With r2SCAN meta-GGA, we obtain for Fe6RuAl8 (space group P4/mmm) a net spin moment of 0.26 μB/atom.

With r²SCAN+rVV10, we obtain for IrY2Se5 (space group Pbam, No. 55) a net spin moment of 0.00 μB/atom.

With r2SCAN meta-GGA, we obtain for WNa4Se4S (space group P2_12_12_1, No. 19) a net spin moment of 0.00 μB/atom.

With r2SCAN meta-GGA, we obtain for Sr4CuO5 (space group I-4) a net spin moment of 0.00 μB/atom.

Calculations on Fe2Si2O7 (space group C2/m, No. 12) with r²SCAN+U yield a net spin moment of 0.00 μB/atom.

With r2SCAN meta-GGA, we obtain for TcReLaNaO6 (space group R3, No. 146) a net spin moment of 0.00 μB/atom.

With r²SCAN+U+rVV10, we obtain for FeSnSe2O6 (space group P-1) a net spin moment of 0.00 μB/atom.

With r2SCAN meta-GGA, we obtain for V5Ru2Pt3 (space group C2/m) a net spin moment of 0.00 μB/atom.

With r2SCAN meta-GGA, we obtain for beta-Ge3N4 (space group P63/m) a net spin moment of 0.00 μB/atom.

With r2SCAN meta-GGA, we obtain for YBeZn4 (space group P-6m2) a net spin moment of 0.00 μB/atom.

Calculations on Ta2O3I4 (space group C2/m, No. 12) with r²SCAN+D4 yield a net spin moment of 0.00 μB/atom.

Calculations on Th2Fe3Pd15 (space group P4/mmm) with r2SCAN meta-GGA yield a net spin moment of 0.00 μB/atom.

Calculations on AlZn3Sb3 (space group C2/m, No. 12) with r²SCAN+rVV10 yield a net spin moment of 0.00 μB/atom.

Calculations on Na7K2Sb3 (space group P6_3/mmc, No. 194) with HSEsol yield a net spin moment of 0.00 μB/atom.

Calculations on Cu2Lu4O7 (space group P2_1/m, No. 11) with r2SCAN meta-GGA yield a net spin moment of 0.00 μB/atom.

Calculations on AlMgGeN3 (space group Cc, No. 9) with r2SCAN meta-GGA yield a net spin moment of 0.00 μB/atom.

With r²SCAN+rVV10, we obtain for Sn2Sr3S7 (space group Pbam, No. 55) a net spin moment of 0.00 μB/atom.

Calculations on Zr3BaO4N2 (space group C2/m, No. 12) with r2SCAN meta-GGA yield a net spin moment of 0.00 μB/atom.

With r2SCAN meta-GGA, we obtain for ScNi4P2 (space group Cmmm) a net spin moment of 0.00 μB/atom.

With r2SCAN meta-GGA, we obtain for Ta5ZrC2 (space group C2, No. 5) a net spin moment of 0.00 μB/atom.

Calculations on PdZrB (space group C2, No. 5) with r2SCAN meta-GGA yield a net spin moment of 0.00 μB/atom.

With r2SCAN meta-GGA, we obtain for VNdAsO (space group P4/nmm, No. 129) (remark: 4f moments left out) a net spin moment of 0.00 μB/atom.

Calculations on AgPdFe2 (space group P4/nmm, No. 129) with r2SCAN meta-GGA (remark: the magnetic order is undecided) yield a net spin moment of 0.66 μB/atom.

Calculations on Mn2MoGe (space group Fm-3m) with DFT (PBEsol) yield a net spin moment of 0.00 μB/atom.

Calculations on MoCa3O6 (space group R-3, No. 148) with r2SCAN meta-GGA yield a net spin moment of 0.00 μB/atom.

With r²SCAN+U, we obtain for BaNi2SiO6 (space group P-6m2) (remark: the magnetic order is undecided) a net spin moment of 0.00 μB/atom.

With r²SCAN+rVV10, we obtain for Co2MnAs2 (space group I4/mmm, No. 139) a net spin moment of 0.00 μB/atom.

Calculations on TiSrO (space group Ibam, No. 72) with r2SCAN meta-GGA yield a net spin moment of 0.00 μB/atom.

With r2SCAN meta-GGA, we obtain for niobium dioxyfluoride (NbO2F) (space group C2/c, No. 15) a net spin moment of 0.00 μB/atom.

Calculations on Zn4YGe2 (space group C2/m, No. 12) with r2SCAN meta-GGA yield a net spin moment of 0.00 μB/atom.

Calculations on Mg2IrO4 (space group Pna21) with r2SCAN meta-GGA yield a net spin moment of 0.00 μB/atom.

Calculations on MnP-type platinum monogermanide with DFT (PBEsol) yield a net spin moment of 0.00 μB/atom.